{"compound": "Cu2HfS3", "space_group": "P21/m, monoclinic", "method": "PBEsol", "vt (polycrystal) [km s⁻¹]": 2.171, "Debye temperature from elastic constants [K]": 273.7}
{"compound": "BaSrCdP2", "space_group": "Cmc21, orthorhombic", "method": "PBEsol", "vt (polycrystal) [km s⁻¹]": 2.442, "Debye temperature from elastic constants [K]": 267.1}
{"compound": "Pd4Cu2InSn", "space_group": "Cmmm, orthorhombic", "method": "SevenNet-0 (machine-learned potential)", "vt (polycrystal) [km s⁻¹]": 1.580, "Debye temperature from elastic constants [K]": 213.0}
{"compound": "Na6AsPS8", "space_group": "Pm, monoclinic", "method": "PET-MAD-S 1.6 (machine-learned potential)", "vt (polycrystal) [km s⁻¹]": 1.607, "Debye temperature from elastic constants [K]": 182.2}
{"compound": "Cd5ZnSeS3Te2", "space_group": "Cm, monoclinic", "method": "PET-MAD-S 1.6+D3(BJ) (machine-learned potential)", "vt (polycrystal) [km s⁻¹]": 1.744, "Debye temperature from elastic constants [K]": 193.9}
{"compound": "ZrSi5N8", "space_group": "F-43m", "method": "PET-OMat-S (machine-learned potential)", "vt (polycrystal) [km s⁻¹]": 4.946, "Debye temperature from elastic constants [K]": 781.8}
{"compound": "BaSrBiInS5", "space_group": "Cmc21, orthorhombic", "method": "PET-OMat-S+D3(BJ) (machine-learned potential)", "vt (polycrystal) [km s⁻¹]": 2.116, "Debye temperature from elastic constants [K]": 237.7}
{"compound": "ZnCdSn2P2As2", "space_group": "C2, monoclinic", "method": "PET-MAD-S 1.6+D3(BJ) (machine-learned potential)", "vt (polycrystal) [km s⁻¹]": 2.403, "Debye temperature from elastic constants [K]": 273.1}
{"compound": "Sr2In2O2Te3", "space_group": "C2/m, monoclinic", "method": "PBEsol", "vt (polycrystal) [km s⁻¹]": 1.880, "Debye temperature from elastic constants [K]": 212.4}
{"compound": "MgHfAsP", "space_group": "P2/m", "method": "PET-OMat-S (machine-learned potential)", "vt (polycrystal) [km s⁻¹]": 2.742, "Debye temperature from elastic constants [K]": 334.9}
{"compound": "CdZnHg2SeTe3", "space_group": "Cm", "method": "Stillinger-Weber (force field)", "vt (polycrystal) [km s⁻¹]": 1.616, "Debye temperature from elastic constants [K]": 172.0}
{"compound": "Ag2AuCu2", "space_group": "Cm", "method": "EAM (force field)", "remark": "doubtful: it relaxed to a cell whose proportions differ from the given one's by over 8%", "vt (polycrystal) [km s⁻¹]": 1.688, "Debye temperature from elastic constants [K]": 229.2}
{"compound": "LaLuCu2O2Te2", "space_group": "P4mm, tetragonal", "method": "PBEsol", "remark": "doubtful: two programs disagree under PBEsol", "vt (polycrystal) [km s⁻¹]": 1.769, "Debye temperature from elastic constants [K]": 223.8}
{"compound": "Cs2AuAs", "space_group": "Cmcm, orthorhombic", "method": "PBEsol", "vt (polycrystal) [km s⁻¹]": 0.975, "Debye temperature from elastic constants [K]": 99.72}
{"compound": "Cr2IrAu5", "space_group": "I4/mmm", "method": "MACE-MPA-0 (machine-learned potential)", "vt (polycrystal) [km s⁻¹]": 1.699, "Debye temperature from elastic constants [K]": 222.4}
{"compound": "Be2TeO", "space_group": "Cm", "method": "LDA", "vt (polycrystal) [km s⁻¹]": 2.513, "Debye temperature from elastic constants [K]": 332.4}
{"compound": "MnPd2Pt", "space_group": "P4/mmm, tetragonal", "method": "HSE06", "vt (polycrystal) [km s⁻¹]": 2.293, "Debye temperature from elastic constants [K]": 309.7}
{"compound": "ordered AlP0.8Sb0.2", "space_group": "I-4m2, tetragonal", "method": "PBEsol", "vt (polycrystal) [km s⁻¹]": 3.772, "Debye temperature from elastic constants [K]": 446.5}
{"compound": "In4AlPAs4", "space_group": "Imm2, orthorhombic", "method": "SOGGA11", "vt (polycrystal) [km s⁻¹]": 2.071, "Debye temperature from elastic constants [K]": 230.7}
{"compound": "Fe3Al2Pb", "space_group": "P-6m2, hexagonal", "method": "PBEsol", "vt (polycrystal) [km s⁻¹]": 3.014, "Debye temperature from elastic constants [K]": 397.7}
{"compound": "MgZnCdHgSe4", "space_group": "I-4", "method": "PET-OMat-S (machine-learned potential)", "vt (polycrystal) [km s⁻¹]": 1.818, "Debye temperature from elastic constants [K]": 200.6}
{"compound": "ScAlPAs", "space_group": "Cm, monoclinic", "method": "PBEsol", "vt (polycrystal) [km s⁻¹]": 1.862, "Debye temperature from elastic constants [K]": 218.5}
{"compound": "V4C3", "space_group": "C2/m, monoclinic", "method": "PBEsol", "vt (polycrystal) [km s⁻¹]": 5.013, "Debye temperature from elastic constants [K]": 776.8}
{"compound": "Ba2Au2Ag2Sn3Ge", "space_group": "C2", "method": "PBEsol", "vt (polycrystal) [km s⁻¹]": 1.783, "Debye temperature from elastic constants [K]": 203.2}
{"compound": "Nb2CoIr3", "space_group": "R-3m, rhombohedral", "method": "PBEsol", "vt (polycrystal) [km s⁻¹]": 2.930, "Debye temperature from elastic constants [K]": 396.9}
{"compound": "Al3GaGeSb2Te", "space_group": "Cm, monoclinic", "method": "MACE-MPA-0 (machine-learned potential)", "vt (polycrystal) [km s⁻¹]": 2.349, "Debye temperature from elastic constants [K]": 255.4}
{"compound": "NiPtAu8", "space_group": "P4/m, tetragonal", "method": "EAM (force field)", "vt (polycrystal) [km s⁻¹]": 1.302, "Debye temperature from elastic constants [K]": 173.6}
{"compound": "ordered PtI1.25Br0.75", "space_group": "P1, triclinic", "method": "PBEsol", "vt (polycrystal) [km s⁻¹]": 1.012, "Debye temperature from elastic constants [K]": 106.7}
{"compound": "Ti3VNiZn", "space_group": "Imm2", "method": "PBEsol", "vt (polycrystal) [km s⁻¹]": 2.804, "Debye temperature from elastic constants [K]": 386.5}
{"compound": "Cu2InMnSe4", "space_group": "I-42m, tetragonal", "method": "PBEsol", "vt (polycrystal) [km s⁻¹]": 1.649, "Debye temperature from elastic constants [K]": 196.8}
{"compound": "ordered Ba0.2Ca0.8Te", "space_group": "C2/m, monoclinic", "method": "PBEsol", "vt (polycrystal) [km s⁻¹]": 2.208, "Debye temperature from elastic constants [K]": 227.0}
{"compound": "Sr2Bi2S5", "space_group": "C2/m, monoclinic", "method": "PBEsol", "vt (polycrystal) [km s⁻¹]": 1.927, "Debye temperature from elastic constants [K]": 212.9}